First-principles data

crystal & symmetry & theory & K_0 [GPa] \\
\hline
Al4Si13C15PN3 & P3 & DFT-r2SCAN & 221 \\